Simulation summary

| Crystal | Symmetry | Case | Method | Result |
|---|---|---|---|---|
| ScAu5 | C2/m | (010) slab, 8.1 Å film | BLYP | density of states within about 0.2 eV of the Fermi level 0.510 states/eV per atom |
| Hf2Zr2VSe10 | C2/m | sheet, 2 layers | SOGGA | density of states within about 0.2 eV of the Fermi level 0.365 states/eV per atom; spin polarisation near the Fermi level 82.36 %; largest spin moment on one atom 1.210 μB |
| La2Zn6Ge3 | P-62m | (10-10) slab, 13.2 Å film | GGA-PBEsol | density of states within about 0.2 eV of the Fermi level 0.368 states/eV per atom |
| TiNb3CN3 | R3m | - | MS0 | density of states within about 0.2 eV of the Fermi level 0.332 states/eV per atom |